Simulation summary

Crystal  Symmetry  Case  Method  Result
TaTiSi2  Cmmm, No. 65  -  LDA  longest distance from Si to its first shell of neighbours 2.936 Å
PtNiSi2  Pmn21  at 3 GPa  PBEsol  longest distance from Si to its first shell of neighbours 2.714 Å; change in volume -1.544 %
TiTaVSi6  P2, No. 3  (100) plane strained biaxially by -1%  r2SCAN  longest distance from Si to its first shell of neighbours 3.223 Å; strain normal to the (100) plane 0.331 %
Ti3Pd4NiSi8  Pm  -1% uniaxial strain along [100]  PBE  longest distance from Si to its first shell of neighbours 3.023 Å; mean transverse strain 0.400 %
TaWSi4  C2/m  -3% uniaxial strain along [100]  PBE  longest distance from Si to its first shell of neighbours 2.729 Å; mean transverse strain 0.612 %
nickel monosilicide  Pmmn, No. 59  under uniaxial strain of -1.5% in the [100] direction  r2SCAN  longest distance from Si to its first shell of neighbours 2.368 Å; mean transverse strain 0.527 %
Ti2SiGeN4O2  P1  -1% biaxial strain in the (001) plane  PBEsol  longest distance from Si to its first shell of neighbours 1.746 Å; strain normal to the (001) plane 0.917 %
SnSiO4  Cmmm, No. 65  (001) plane strained biaxially by -1%  PBEsol  longest distance from Si to its first shell of neighbours 1.872 Å; strain normal to the (001) plane 0.698 %
Ge3Si5  Amm2, No. 38  under uniaxial strain of -2.4% in the [010] direction  LDA  longest distance from Si to its first shell of neighbours 2.379 Å; mean transverse strain 0.499 %
CoNi3Si4  Pm, No. 6  external pressure of 12 GPa  PBE  longest distance from Si to its first shell of neighbours 2.603 Å; change in volume -5.975 %
Co2Ni3Si10  Immm, No. 71  under uniaxial strain of +2.4% in the [010] direction  PBEsol  longest distance from Si to its first shell of neighbours 2.787 Å; mean transverse strain -0.849 %
Co2GeSi  P21  -1.2% uniaxial strain along [001]  PBEsol  longest distance from Si to its first shell of neighbours 2.798 Å; mean transverse strain 0.370 %
PtPdSi2  Pmn21  -2% biaxial strain in the (001) plane  PBE  longest distance from Si to its first shell of neighbours 2.789 Å; strain normal to the (001) plane 2.187 %
SiGe  Imm2, No. 44  (001) plane strained biaxially by -2%  PBE  longest distance from Si to its first shell of neighbours 2.429 Å; strain normal to the (001) plane 0.976 %
GeSi5N8  Pm, No. 6  under uniaxial strain of +0.8% in the [100] direction  PBE  longest distance from Si to its first shell of neighbours 1.769 Å; mean transverse strain -0.212 %
Si8CGe7  Amm2, No. 38  under uniaxial strain of -2% in the [100] direction  r2SCAN  longest distance from Si to its first shell of neighbours 2.415 Å; mean transverse strain 0.374 %
MnP-type platinum silicide  -  (001) plane strained biaxially by -3.6%  PBE  longest distance from Si to its first shell of neighbours 2.775 Å; strain normal to the (001) plane 3.747 %
SrTiSi2  Pmc21, No. 26  external pressure of 4 GPa  PBEsol  longest distance from Si to its first shell of neighbours 2.607 Å; change in volume -6.468 %
HfZrV2Si4  Pmm2, No. 25  external pressure of 2.5 GPa  r2SCAN  longest distance from Si to its first shell of neighbours 3.005 Å; change in volume -1.642 %
GeSi2  Imma, No. 74  external pressure of 3 GPa  PBEsol  longest distance from Si to its first shell of neighbours 2.381 Å; change in volume -3.196 %
SnSi4C  Cm, No. 8  (010) plane strained biaxially by -2.25%  PBE  longest distance from Si to its first shell of neighbours 2.545 Å; strain normal to the (010) plane 1.399 %
VSi  Amm2, No. 38  under uniaxial strain of +1% in the [001] direction  PBE  longest distance from Si to its first shell of neighbours 2.968 Å
WTi3Si3Ge  Pm, No. 6  (001) plane strained biaxially by +1.2%  r2SCAN  longest distance from Si to its first shell of neighbours 3.054 Å; strain normal to the (001) plane -0.935 %
Ni2GeSi  P21, No. 4  (001) plane strained biaxially by -2%  PBEsol  longest distance from Si to its first shell of neighbours 2.963 Å; strain normal to the (001) plane 3.402 %
Zr2SiPb  Pmn21, No. 31  under uniaxial strain of -2% in the [010] direction  PBEsol  longest distance from Si to its first shell of neighbours 2.835 Å; mean transverse strain 0.631 %
Sn2GeSi  Pmm2  -0.75% uniaxial strain along [100]  PBE  longest distance from Si to its first shell of neighbours 2.632 Å; mean transverse strain 0.173 %
Sn5Si7  Cm  -1% biaxial strain in the (001) plane  r2SCAN  longest distance from Si to its first shell of neighbours 2.621 Å; strain normal to the (001) plane 0.553 %
silica  Ama2, No. 40  (100) plane strained biaxially by -1%  PBEsol  longest distance from Si to its first shell of neighbours 1.622 Å; strain normal to the (100) plane 0.125 %
CeAu4Si2  Cmmm  -  PBE  longest distance from Si to its first shell of neighbours 2.524 Å
SnSi3O8  C2/m, No. 12  under uniaxial strain of -3% in the [010] direction  PBEsol  longest distance from Si to its first shell of neighbours 1.910 Å; mean transverse strain 0.995 %
Ge5Si3  Cm, No. 8  under uniaxial strain of -2% in the [010] direction  PBE  longest distance from Si to its first shell of neighbours 2.455 Å
Ti2SiGe  Pmmm, No. 47  -  PBE  longest distance from Si to its first shell of neighbours 2.925 Å